Simulation summary

At the r2SCAN on HSE06 geometries level, a complex of a native O interstitial and a native O interstitial in monoclinic HfO2 [P21/c, monoclinic] (charge -1, spin 1/2, about C1 symmetry, nucleus: Hf with 8 O at 2.06 to 2.31 Å, 2.09 Å from the atom with the most spin) (remark: this charge is never the stable one) shows a spin-up minus spin-down electron count in the atom's Voronoi cell of -0.014 electrons.
According to r2SCAN on HSE06 geometries, a complex of a single vacancy and substitutional N in Si-I (charge 0, spin 1/2, about Cs symmetry, nucleus: Si with 4 Si at 2.36 Å, 3.8 Å from the atom with the most spin) has a spin-up minus spin-down electron count in the atom's Voronoi cell of 0.037 electrons.
At the r2SCAN on HSE06 geometries level, a complex of the C vacancy and substitutional Ge on the Si site in 4H-SiC [P63mc, hexagonal] (4H polytype, charge -1, spin 1/2, on the hexagonal site of C and the hexagonal site of Si, about C1 symmetry, nucleus: Si with 4 C at 1.88 to 1.90 Å, 3.09 Å from the atom with the most spin) shows a spin-up minus spin-down electron count in the atom's Voronoi cell of 0.023 electrons.
According to PBEsol on HSE06 geometries, Al on Si's site in beta-Si3N4 [P63/m] (charge 0, spin 1/2, about Cs symmetry, nucleus: Si with 4 N at 1.69 to 1.76 Å, 3.45 Å from the atom with the most spin, mean of 2 alike) has a spin-up minus spin-down electron count in the atom's Voronoi cell of 0.001 electrons.